Computed values

Task: estimate the r2SCAN+rVV10 shifted to the HSE06 gap result for K4GaCl5 (I4/m).
Answer: refractive index in the long-wavelength limit 1.69, high-frequency dielectric constant 2.84, refractive index at 589 nm 1.72, long-wavelength birefringence 0.026, optical anisotropy Δn (589 nm) 0.039 and Abbe number V_d 24

Q: What does r2SCAN shifted to the HSE06 gap give for RbAuF6 (R-3)?
A: The refractive index in the long-wavelength limit is 1.68, the high-frequency dielectric constant is 2.83, the refractive index at 589 nm is 1.71, the long-wavelength birefringence is 0.027, the optical anisotropy Δn (589 nm) is 0.029 and the Abbe number V_d is 29.

Q: What does r2SCAN shifted to the HSE06 gap give for LiHf2N3 (Cmcm)?
A: The refractive index in the long-wavelength limit is 2.53, the high-frequency dielectric constant is 6.41, the refractive index at 589 nm is 2.63, the long-wavelength birefringence is 0.096, the optical anisotropy Δn (589 nm) is 0.347 and the optical absorption edge at 1 μm⁻¹ (direct transitions only) is 1.58 eV.

Task: estimate the r2SCAN+rVV10 shifted to the HSE06 gap result for C24H28N4O14 (P1).
Answer: refractive index in the long-wavelength limit 1.74, high-frequency dielectric constant 3.02, refractive index at 589 nm 1.79, long-wavelength birefringence 0.360, optical anisotropy Δn (589 nm) 0.405 and optical absorption edge at 1 μm⁻¹ (direct transitions only) 2.74 eV

Q: What does r2SCAN shifted to the HSE06 gap give for BaBe2(BO3)F3 (P6_3)?
A: The refractive index in the long-wavelength limit is 1.53, the high-frequency dielectric constant is 2.35, the refractive index at 589 nm is 1.54, the long-wavelength birefringence is 0.049, the optical anisotropy Δn (589 nm) is 0.050 and the Abbe number V_d is 95.

Q: What does r2SCAN shifted to the HSE06 gap give for Hf2ON2 (P1)?
A: The refractive index in the long-wavelength limit is 2.47, the high-frequency dielectric constant is 6.10, the refractive index at 589 nm is 2.56, the long-wavelength birefringence is 0.027, the optical anisotropy Δn (589 nm) is 0.033 and the Abbe number V_d is 21.

Q: What does r2SCAN shifted to the HSE06 gap give for Rb2Li3GaO4 (Ibam)?
A: The refractive index in the long-wavelength limit is 1.68, the high-frequency dielectric constant is 2.83, the refractive index at 589 nm is 1.70, the long-wavelength birefringence is 0.002, the optical anisotropy Δn (589 nm) is 0.002 and the Abbe number V_d is 46.

Task: estimate the r2SCAN+rVV10 shifted to the HSE06 gap result for La2TeS2 (P-3m1).
Answer: refractive index in the long-wavelength limit 2.55, high-frequency dielectric constant 6.52, refractive index at 589 nm 2.74, long-wavelength birefringence 0.026, optical anisotropy Δn (589 nm) 0.034 and Abbe number V_d 11